[HSE06] INbSe₁₂Ta₂ (space group P4̄2₁c) (remark: doubtful: it includes the strain energy of another functional's geometry): energy of mixing from Nb3Se12I and Ta3Se12I in the P4/mnc structure = -6.902 meV/atom
[PET-OMat-S (machine-learned potential)] ordered Ta₂.₇₅Nb₀.₂₅Se₁₂I (space group P2) (remark: doubtful: the cells may differ in a second way, such as a distortion that only some of them made, so their differences needn't come from the stated change): energy of mixing from Nb3Se12I and Ta3Se12I in the P4/mnc structure = -0.753 meV/atom